r²SCAN+rVV10 gives antipolar orthorhombic (Pbca) HfO2 with N on 3.12% of the anion sites and compensating vacancies on 1.56% of the O sites (clamped to the polar phase's (001) plane at 0% biaxial strain, in its own lowest orientation, Hf32O61N2 cell) an average Bader charge of Hf of 2.72 e, an average Bader charge of O of -1.37 e and an average Bader charge of N of -1.73 e. r²SCAN+rVV10 predicts that non-polar orthorhombic (Pbcn) HfO2 with S on 1.56% of the anion sites (stress-free, Hf32O63S cell) has an average Bader charge of Hf of 2.73 e, an average Bader charge of O of -1.37 e and an average Bader charge of S of -1.20 e.